Computed values

According to r²SCAN+U and HSE06, Ga2InCoO6 [C2/c] has an electronic dielectric constant of 4.42, an ionic contribution to the dielectric constant of 7.91, a refractive index n of 2.10, a birefringence of 0.243, a sub-bandgap reflectance of 0.126 and an electronic polarizability volume of 14.7 Å³ per formula unit.

According to r²SCAN, InCuLa [P-62m] has a relative increase in electrical resistivity with temperature at 300 K of 0.34 % per K, a resistivity ρ at T = 77 K of 16 micro-ohm cm, a lowest 8 nm nanowire resistivity among the three axes at 300 K of 64 micro-ohm cm, a current-weighted electron mean free path at 300 K of 4.1 nm, a Drude relaxation time at 300 K of 10 fs and a Wiedemann–Franz estimate of κe at T = 300 K of 9.8 W/m-K.